Simulation summary

DFT-PBEsol predicts that the (010) surface of TiW3 intermetallic (No. 65) (6.7 Å film) has a surface energy σ of 3.27 J m⁻².
LAK predicts that sulfur incorporated on the phosphorus sublattice (S_P) (site 3 of 5) in In2GaAl2P5 (indium gallium aluminum phosphide) (No. 8) (1 in 15) (remark: doubtful: it includes the strain energy of another functional's geometry) has a substitution energy E_sub of 0.72 eV.